Calculated properties

formula & symmetry & theory & remark & formation energy [eV atom⁻¹] \\
\hline
YScAuAg & F$\bar{4}$3m & DFT (r2SCAN) & - & -0.6 \\
Nb$_{2}$PdSi$_{2}$ & P4/mbm & DFT (r2SCAN) & - & -0.6 \\
Al$_{6}$Ga$_{4}$HfTi & I$\bar{4}$2m, no. 121 & DFT (r2SCAN) & - & -0.2 \\
Pt$_{6}$NiZn$_{2}$ & Fmmm & hybrid DFT (HSE06) & doubtful: it includes the strain energy of another functional's geometry & -0.4 \\
TaNbPd$_{12}$Zn$_{2}$ & I4/mmm & hybrid DFT (HSE06) & - & -0.6 \\
platinum digermanide (PtGe$_{2}$) & P2$_{1}$/c & PET-OMat-S (machine-learned potential) & - & -0.4 \\
wurtz-stannite Ag$_{2}$CdGeS$_{4}$ & - & PET-OMAD-S+D3(BJ) (machine-learned potential) & - & -0.4 \\
Pd$_{4}$CuAgSn$_{8}$ & C2/m & PET-OMAD-S (machine-learned potential) & - & -0.3 \\
Cu4Cd3SnBi4 & P-43m & MACE-MPA-0 (machine-learned potential) & - & 0.1 \\
Ru$_{7}$Ir$_{3}$ & P$\bar{6}$m2 & rev-vdW-DF2 & doubtful: it includes the strain energy of another functional's geometry & 0.0 \\
Ga4Al2PSb3As2 & P1 & MS2 & doubtful: it includes the strain energy of another functional's geometry & -0.3 \\
LiCuAg$_{3}$Zn$_{4}$ & Imm2 & r²SCAN+SOC & - & -0.1 \\
Ag$_{4}$Hg$_{2}$SiGeS$_{6}$Te$_{2}$ & Pm & DFT (PBEsol) & - & -0.2 \\
ordered WS$_{0.5}$Te$_{1.5}$ & Pm & DFT (LDA) & doubtful: it includes the strain energy of another functional's geometry & -0.3 \\
SrAgCrSe$_{3}$ & P2$_{1}$/m & hybrid DFT (HSE06) & - & -1.1 \\
La$_{3}$YNi$_{14}$ & R3m & DFT (r2SCAN) & - & -0.3 \\